LAK on r2SCAN geometries predicts that an O atom (bonded to 2 Ga and 1 Zn; 3.68 Å from the defect) at an O vacancy (charge +2; the missing O was bonded to 1 Ga and 2 Zn; nearest metals Zn at 1.9 Å, Ga at 2.1 Å, Zn at 2.6 Å, Zn at 2.8 Å and Zn at 3.3 Å) in am-InGaZnO₄ (remark: such values missed their lab check; a learned potential made the glass) has a ¹⁷O quadrupolar coupling constant C_Q of 3.27 MHz.

DFT-r2SCAN predicts that an O atom (bonded to 1 In, 1 Ga and 2 Zn; 3.87 Å from the defect) at interstitial H (charge -1; as H on metal; nearest metals Zn at 1.7 Å, In at 1.9 Å, Zn at 2.7 Å, Ga at 2.9 Å and Zn at 3.4 Å) in amorphous InGaZnO_x (In/Ga/Zn molar ratio 1/1/2) (remark: such values missed their lab check; a learned potential made the glass; usually not the lowest form at this charge; includes a lasting rearrangement of the glass) has a ¹⁷O quadrupolar coupling constant C_Q of -2.65 MHz and a quadrupolar asymmetry of 0.77.